According to DFT-LDA, Si3C2Ge in Cm (-1.5% biaxial strain in the (001) plane) has a density of states within about 0.4 eV of the Fermi energy of 0.137 states/eV per atom, a strain energy per atom of 5.391 meV atom⁻¹ and an average in-plane stress (tensile positive) of -4.373 GPa. At the HSEsol level, trigonal V₂Ni₁₂Si₇ in P3̄, no. 147 (constrained to the Hf₂Ni₁₂Si₇ lattice) shows a density of states within about 0.4 eV of the Fermi energy of 0.260 states/eV per atom, a spin polarization near the Fermi level of -40.32 % and a largest local magnetic moment (spin contribution) of 2.447 μ_B. At the MS1 level, tetragonal Co₄Ni₃Ga in I4/mmm, no. 139 ((001)-plane biaxial strain: +1%) shows a density of states within about 0.2 eV of the Fermi energy of 0.571 states/eV per atom, a spin polarization near the Fermi level of -37.02 % and a largest local magnetic moment (spin contribution) of 1.791 μ_B. According to r2SCAN+rVV10, monoclinic NiTa₂Se₆ in C2/m, no. 12 (at 2 GPa) has a lattice constant a of 12.22 angstrom, a cell length b of 3.368 angstrom, a c-axis lattice parameter of 10.20 angstrom, a density ρ of 7.931 g/cm^3, a mean nearest-neighbour (NN) spacing of 2.438 angstrom and a smallest first-neighbour distance of nickel of 2.301 angstrom. At the PET-OMat-S (machine-learned potential) level, cubic AgTaO₃ (silver tantalate) in Pm3̄m, no. 221 shows a B0 of 202 GPa. At the HSEsol level, cubic Sc₃As₄ in I4̄3d, no. 220 (constrained to the U₃As₄ lattice) shows a density of states within about 0.4 eV of the Fermi energy of 0.571 states/eV per atom. At the hybrid DFT (HSE06) level, tetragonal TaPt₇ in I4/mmm, no. 139 (remark: doubtful) shows a density of states within about 0.2 eV of the Fermi energy of 0.473 states/eV per atom. According to r2SCAN-L, monoclinic Sc₂Hf₂Pd₉Pt₃ in Cm, no. 8 (remark: doubtful: it includes the strain energy of another functional's geometry) has an E − E(I4/mmm ordering) of 1.621 meV atom⁻¹. According to vdW-DF3-opt1, Sc4CuZnGa2 in R-3m has a density of states within about 0.2 eV of the Fermi energy of 0.798 states/eV per atom. According to optPBE-vdW, Ba2Pd4AuSb3 in P-4m2 has a density of states within about 0.2 eV of the Fermi energy of 0.514 states/eV per atom. At the WC level, RuCuAl4 in P4/mmm (+2.25% biaxial strain in the (001) plane, other dimensions held) shows a density of states within about 0.2 eV of the Fermi energy of 0.463 states/eV per atom. At the PET-OMat-S (machine-learned potential) level, trigonal Cs₂MoI₃Br₃ in P3̄m1, no. 164 ((0001)-plane biaxial strain: +1%) shows a strain energy per atom of 0.591 meV atom⁻¹ and an average in-plane stress (tensile positive) of 0.213 GPa.